Simulation summary

compound	symmetry	case	method	remark	result
amorphous indium gallium zinc oxide with an atomic ratio of In:Ga:Zn = 1:2:1	-	O atom (bonded to 3 Ga; 2.41 Å from the defect) at interstitial H (charge -1; as H on metal; nearest metals Zn at 1.6 Å, Ga at 1.9 Å, Ga at 3.0 Å, Ga at 3.1 Å and Ga at 3.2 Å)	r²SCAN	such values missed their lab check; a learned potential made the glass; usually not the lowest form at this charge	nuclear quadrupole coupling constant C_Q of ¹⁷O 5.15 MHz; η (EFG) 0.55
germanium-I	-	iridium substitutional, at the measured lattice, charge -1, atom: Ge with 1 Ir at 2.37 Å and 3 Ge at 2.43 Å, 2.4 Å from the defect	HSE06 ΔSCF on r²SCAN geometries	such values missed their lab check; the ground state's spin is unsure; one k-point can split like atoms by about 0.3 eV	change in germanium 2p binding energy from its perfect-crystal value -0.85 eV
HCl adsorbed on Si-terminated CoSi2(111) precovered with 9.9 Cl per nm²	-	supercell area of 1.12 nm²	r²SCAN+rVV10//rev-vdW-DF2	the same calculation in rev-vdW-DF2 missed its lab check on clean surfaces; the surface itself rearranges; the layer rearranges into a lower form than its reference; the layer has a lower arrangement that the search missed; may include a further rebuilding of the surface	energy of adsorption (negative = exothermic) -0.26 eV; ΔΔE_ads vs. clean surface (positive = weaker binding) -0.04 eV
reaction Al(N(CH3)2)2* + ZrF4* → Al(N(CH3)2)2F* + ZrF3* on Al-terminated D023-ZrAl3(110)	-	-	harmonic transition-state theory on r²SCAN+rVV10//rev-vdW-DF2	the same calculation in rev-vdW-DF2 missed its lab check on barriers	log10 of the forward rate coefficient in s⁻¹ per surface site at 200 °C, for unit coverages of the reactants 4.2; log10 of the forward rate coefficient in s⁻¹ per surface site at 300 °C, for unit coverages of the reactants 5.7; log10 of the forward rate coefficient in s⁻¹ per surface site at 400 °C, for unit coverages of the reactants 6.9; log10 of the backward rate constant in site⁻¹ s⁻¹ at 300 °C and unit coverages 9.0
bare (-111)-oriented monoclinic ZrO2 surface	-	ordered monolayer of the sulfonic acid C6H6O3S (R-SO3H → RSO3* + H*, R = phenyl, H* on a surface anion), 2-molecule cell, 4.51 molecules/nm²	rev-vdW-DF2	-	mean number of adsorbate–substrate bonds 1.5 per molecule; mean O_ads–Zr_surf bond length 2.23 Å
indium zinc oxide (amorphous, 2 In per 1 Zn)	-	O atom (bonded to 3 In and 1 Zn; 3.54 Å from the defect) at interstitial H (charge -1; as a hydroxyl; nearest metals Zn at 2.4 Å, Zn at 2.5 Å, In at 2.7 Å, In at 2.8 Å and In at 3.0 Å)	r²SCAN	not checked against measurements; a learned potential made the glass; metals trap two of the electrons, and in HSE06 such forms are almost never as stable as charge +1; includes a lasting rearrangement of the glass; without the cell's charged background, about 0.2 eV higher per unit of positive charge; with the core hole its sign may differ	initial-state ΔBE(O 1s) vs. the O mean in the defect-free film 0.41 eV; initial-state chemical shift of the O 1s XPS binding energy from the same atom's defect-free value -0.06 eV
CH3OH* → CH2OH* + H* step on the (211) facet of Rh precovered with 1.7 hfac per nm²	-	1.78 nm² cell, hfac: hexafluoroacetylacetonate	r²SCAN+rVV10//rev-vdW-DF2	the same calculation in rev-vdW-DF2 missed its lab check on clean surfaces' barriers; the layer has a lower arrangement that the search missed; the layer rearranges into a higher form than its reference, and a lower one may exist; the search may have missed a lower arrangement of the layer; the slab's lower magnetic state isn't used; the clean surface's cell may differ in width	ΔE_TS relative to the clean surface (gas-phase reference for both) -0.34 eV
fluorite calcium fluoride	-	lanthanum-on-calcium substitution, spin state with total moment 0 μB for defect charge -1 and 1 μB for defect charge -2	DD-r²SCAN	-	ε(1−/2−) − E_v 11.79 eV; E_c − ε(1−/2−) 0.97 eV
α-aluminium oxide	-	calcium-hydrogen pair (Ca_Al–H_i), charge +1, spin 1/2, about C1 symmetry, nucleus: Al with 6 O at 1.85 to 1.98 Å, 1.87 Å from the atom with the most spin	DD-PBE0 on HSE06 geometries	the isotropic part lacks core polarization	²⁷Al Fermi contact coupling A_iso -13.5 MHz; ²⁷Al anisotropic hyperfine constant b (A∥ = a + 2b) 0.79 MHz
solid Fe(C7H8BO2)(C5H5) (C7H8BO2 has SMILES c1cc[c-](B2OCCO2)c1)	-	molecules packed in space group P212121, Z(primitive) = 4	r²SCAN+rVV10//rev-vdW-DF2	the same calculation in rev-vdW-DF2 missed its lab check on differences between like compounds; melting and decomposition are ignored	common logarithm of the equilibrium vapor pressure in Pa at 25 °C -3.3; common logarithm of the equilibrium vapor pressure in Pa at 75 °C -0.4; common logarithm of the equilibrium vapor pressure in Pa at 125 °C 1.7; common logarithm of the equilibrium vapor pressure in Pa at 175 °C 3.3; T_sub(P_vap = 1 Torr) 411 K
zinc-blende BP	F-43m	Pt on B's site	r²SCAN with HSE06 band edges	spin-orbit coupling matters here, and is left out; less sure for a partly filled d or f shell; a charge may not be stable	ε(2+/1+) − E_v 0.16 eV; E_c − ε(2+/1+) 1.80 eV
indium zinc oxide (amorphous, 1 In per 1 Zn)	-	In atom (bonded to 4 O and 1 H; to 5 O without the defect; 1.99 Å from the defect) at an O vacancy holding one H (charge +1; as H on metal; the missing O was bonded to 2 In and 2 Zn; nearest metals Zn at 1.9 Å, In at 2.1 Å, In at 2.2 Å, Zn at 2.3 Å and Zn at 3.0 Å)	r²SCAN	such values missed their lab check, which had only other elements; a learned potential made the glass	¹¹⁵In C_Q -151 MHz; η (EFG) 0.34
bare Al(111)	-	surface Al atom (bonded to 9 Al, and to O of the adsorbate; 0.1 Å above the adsorbate-free surface's top heavy atom; one of 3 alike) beside reacted N2O (split into N2 (with no bond to the surface) and O (on Al)), coverage 0.91 per nm²	RPBE ΔSCF on r²SCAN+rVV10 geometries	its lab check passed, but had no case like this; other products may be lower	BE(Al 2p3/2) relative to the Fermi edge with single-line experimental calibration 73.13 eV; ΔE_B(Al 2p3/2) relative to the substrate line 0.48 eV
CoCp2 adsorbed on bare TiN(111), ending in Ti	-	undissociated, 1.08 molecules/nm²	rev-vdW-DF2	partly dissociated, with a bond stretched by over 18%	shortest Co-Ti bond length between adsorbate and surface 2.29 Å
C DB (three Si back bonds) with the DB atom replaced by Al near the interface of SiO2 on the (0001) and (000-1) faces of 4H-SiC	-	interface 2 (SiO2 on the carbon face, (000-1), of 4H-SiC), 0.9 Å into the 4H-SiC	HSE	one site in one model; shallow levels aren't counted; includes a wider rearrangement of the stack; its depth differs with its charge	trap charge state in equilibrium with E_F at E_v of 4H-SiC 4 e; equilibrium defect charge with E_F aligned to the bottom of the conduction band of 4H-SiC -1 e
amorphous In-Ga-Zn oxide (In:Ga:Zn = 1:4:1)	-	Ga atom (bonded to 4 O at 1.82 to 1.88 Å) (the higher in coupling of 2 such), defect-free, quenched sample 7	r²SCAN with semicore states	such values missed their lab check; a learned potential made the glass	⁷¹Ga QCC (C_Q) 18.8 MHz
protonolysis channel of the gas-phase ReF6 + (CH3)3CNH2 reaction leading to Re((CH3)3CNH)F5 + HF	-	-	transition-state theory with Eckart tunneling on r²SCAN-D4//ωB97X-D3(BJ)	the same calculation in ωB97M-V missed its lab check on rates; strong spin-orbit coupling is left out	common logarithm of the high-pressure limiting rate coefficient in cm³ molecule⁻¹ s⁻¹ at 100 °C -21.1; common logarithm of the high-pressure limiting rate coefficient in cm³ molecule⁻¹ s⁻¹ at 200 °C -20.0; common logarithm of the high-pressure limiting rate coefficient in cm³ molecule⁻¹ s⁻¹ at 300 °C -19.2; common logarithm of the high-pressure limiting rate coefficient in cm³ molecule⁻¹ s⁻¹ at 400 °C -18.6
ordered Hf0.5Zr0.5O2	Pc, No. 7	tantalum-yttrium pair (Ta_Hf–Y_Zr), polar orthorhombic phase, Hf and Zr in alternate (001) planes, charge +1, spin 1/2, about C1 symmetry, nucleus: Ta with 7 O at 1.92 to 2.26 Å, part of the defect, 4.84 Å from the atom with the most spin	DD-PBE0 on HSE06 geometries	a lower, rearranged state exists	net spin within the atom's Voronoi cell 0.000 electrons
amorphous Ga-Zn oxide (Ga:Zn = 1:1)	-	Ga atom (bonded to 4 O; 3.85 Å from the defect) at an O vacancy holding two H (charge +2; as one H on metal and a hydroxyl; the missing O was bonded to 2 Ga and 1 Zn; nearest metals Ga at 1.7 Å, Ga at 1.9 Å, Zn at 2.3 Å, Zn at 2.7 Å and Ga at 3.4 Å)	HSE06 on r²SCAN geometries	such values missed their lab check; a learned potential made the glass; the sign means little, as η is near 1	⁷¹Ga QCC (C_Q) -23.3 MHz
nitrogen vacancy with an added hydrogen atom near the interface of Al2O3 deposited on GaN(0001)	-	interface 1 (Al2O3 on Ga-polar GaN(0001)), 4.1 Å into the GaN	TASK	one site in one model; one charge is only metastable; the passivant doesn't stay bonded at the defect; its depth differs with its charge; the same calculation in HSE06 missed its lab check	thermodynamic charge transition level ε(+4/+3) referenced to the GaN valence band maximum -0.15 eV; thermodynamic charge transition level ε(+4/+2) referenced to the GaN valence band maximum -0.95 eV; thermodynamic charge transition level ε(+3/+2) referenced to the GaN valence band maximum -1.74 eV
a Ga vacancy near the interface of pseudomorphic Al0.5Ga0.5N on GaN(0001)	-	1.6 Å into the GaN from interface 2, the N face, (000-1), of GaN against Al0.5Ga0.5N, at a site bonded to 4 N, Fermi level at the VBM of GaN, against α-Ga	HSE	one site in one model; a broken-symmetry spin state; a hybrid's energy for a metal is a doubtful reference; not checked against measurements	formation energy for a defect charge of +1 7.20 eV
amorphous indium gallium zinc oxide with an atomic ratio of In:Ga:Zn = 10:1:1	-	O atom (bonded to 3 In and 1 Zn at 2.00 to 2.21 Å), defect-free, melt-quenched sample 5	LAK on r²SCAN geometries	such values missed their lab check; a learned potential made the glass	nuclear quadrupole coupling constant C_Q of ¹⁷O -1.67 MHz
aqueous cleavage of the Si-C bond of Si(OH)-CH2 at a corner of the cage Si4(CH2)6, whose other corners bear H (a cluster model of SiC) by acid hydrolysis with H3O⁺	-	3 additional explicit water molecules, 1 M etchant, dissociative pathway	LC-ωPBE-D3(BJ)/SMD//B3LYP-D4	this method missed its lab check; no saddle was found, so a constrained structure stands in for it; probably too high, as the hydronium must stay beside the bond	Gibbs free energy of TS2 (Si–O bond formation) relative to the separated reactants at 25 °C 87.2 kJ mol⁻¹
product complex of the gas-phase oxygen transfer Rh(MeCp) + N2O → RhO(MeCp) + N2	-	in the S = 1 spin state	ωB97M-V//ωB97X-D3(BJ)	not checked against measurements	ΔH(298 K) relative to separated reactants -234.6 kJ mol⁻¹
I-substituted SnO2 (P42/mnm, O-site dopant fraction x = 2.08%, N_I = 1.1×10²¹ cm⁻³)	-	periodic charge-neutral dopants, lattice of the undoped crystal from r2SCAN, site point group m, no spin-orbit coupling	LAK on r²SCAN geometries	not checked against measurements; another form is close in energy, and other methods may prefer it; the Fermi level is uncertain	Fermi level position with respect to the conduction band edge (E_F − E_c) 1.254 eV
bixbyite-phase In2O3(111) after hydroxylation, with 3.4 OH/nm² in bridging positions	-	Hf atom (in C12H33HfN4; bonded to 4 N, and to O of the surface) of reacted Hf(NEtMe)4 (turned into C12H33HfN4 (with H from the slab, on O)), surface concentration Γ = 0.56 nm⁻²	r²SCAN+rVV10	other products may be lower	minimum bond distance r_min(Hf–N) 2.05 Å; longest Hf–N bond 2.35 Å; bond length between adsorbate Hf and surface O 2.11 Å; height above the topmost non-hydrogen atom of the adsorbate-free surface 2.0 Å
shorted capacitor of wurtzite AlN (0001) on Pt(111) and under Ti-ended TiN(111)	-	8 cation planes thick, fcc Pt and rock-salt TiN strained to fit the film, abrupt single-domain model	LDA on r²SCAN+rVV10 geometries	not checked against measurements; an electrode reconstructed; such voltages were far off in lab checks, mostly with the wrong sign	built-in voltage V_bi (top minus bottom electron barrier, D = 0) -0.97 V
dimerized Si(100) (2×1) carrying 1.7 I atoms/nm² on former H sites of an adlayer of one H per dimer atom	-	recoil ejection of SiI from the surface, SiI recoiling as a unit along the outward normal, bound to the surface by 3 Si–Si bonds, its Si initially 2.28 Å below the uppermost atom, 1.18 nm² supercell at 0 K	PBEsol on r²SCAN geometries	the same calculation in r2SCAN missed its lab check on differences between elements' cohesive energies	rigid separation energy of neutral SiI from the surface (no atoms relaxed) 6.44 eV
SnF4(001) facet	-	reaction SnBr2* + 2 F* → Sn vacancy + SnF2Br2(g) at a top Sn atom (originally bonded to 6 F), 1.65 nm² supercell	HSE06-D3(BJ)//r²SCAN+rVV10	not checked against measurements; a state may be metastable	E_des of the etch product 2.92 eV
the reaction AlH(CH3)2Cl* → Al(CH3)2Cl* + H* on Al/Cu-terminated θ-CuAl2(101)	-	-	harmonic transition-state theory on r²SCAN+rVV10//rev-vdW-DF2	the same calculation in rev-vdW-DF2 missed its lab check on barriers; no saddle was found on the path	log10 of the backward rate constant in site⁻¹ s⁻¹ at 300 °C and unit coverages 8.5
gaseous BF3(thf)	-	name: trifluoro(tetrahydrofuran)boron	binary-encounter-Bethe (BEB) theory on G0W0 levels//ωB97X-D3(BJ)	not checked against measurements	Maxwell-averaged electron ionisation rate coefficient ⟨σv⟩ at T_e = 2 eV 8.7e-17 m³/s; Maxwell-averaged electron ionisation rate coefficient ⟨σv⟩ at T_e = 3 eV 1.2e-15 m³/s; Maxwell-averaged electron ionisation rate coefficient ⟨σv⟩ at T_e = 5 eV 1.2e-14 m³/s; Maxwell-averaged electron ionisation rate coefficient ⟨σv⟩ at T_e = 10 eV 8.1e-14 m³/s
indium zinc oxide (amorphous, 1 In per 2 Zn)	-	O atom (bonded to 1 In and 3 Zn; 3.18 Å from the defect) (the lower in coupling of 2 such) at an O vacancy holding one H (charge -1; as H on metal; the missing O was bonded to 3 In and 2 Zn; nearest metals In at 1.8 Å, Zn at 2.1 Å, In at 2.3 Å, In at 2.8 Å and Zn at 2.9 Å)	LAK on r²SCAN geometries	such values missed their lab check; a learned potential made the glass; it may ionize in a larger cell; metals trap two of the electrons, and in HSE06 such forms are almost never as stable as charge +1	nuclear quadrupole coupling constant C_Q of ¹⁷O -1.94 MHz